Crystal  Symmetry  System  Functional  Remark  Result  experiment
MgO  P42/mnm  -  LDA  -  static dielectric constant ε_0 5.5  MgO (phase not stated): static permittivity 9.8 (single crystal, 80 K, at 8 GHz)
PbSi₃C₃Sn  P3m1  -  MACE-MPA-0 (machine-learned potential)  doubtful: it includes the strain energy of another functional's geometry  formation energy 0.01 eV/atom  -
FeCo2Si  Fm-3m  -  PBEsol  -  theoretical bandgap energy 0.00 eV  -
TaNb₂CN₂  Imm2  -  r2SCAN  -  maximum first-shell bond length around carbon 2.195 Å  -
potassium lithium bismuth oxide (KLi₆BiO₆)  R3̄m  +1% uniaxial deformation along [11̄00]  HSE06@PBE  -  theoretical bandgap energy 2.95 eV  -
calcium zirconium lead oxide (Ca₂ZrPbO₆)  P4/mmm  -  MACE-MPA-0 (machine-learned potential)  -  Voigt–Reuss–Hill shear modulus 63.86 GPa; Young's modulus E in the Hill approximation 166.3 GPa; elastic constant C11 223.4 GPa; elastic constant C12 125.1 GPa; elastic constant C13 70.74 GPa; elastic constant C33 279.1 GPa  -
Pt₃PdGeSi₃  Pm  +2% uniaxial deformation along [010]  AM05  -  theoretical bandgap energy 0.00 eV  -
HfGeSi₄N₈  I4̄  (001) biaxial strain, ε = -3%  GFN1-xTB (tight binding)  -  strain energy E_s 12.89 meV/atom; average of the two in-plane principal stresses (tension taken as positive) -6.140 GPa  -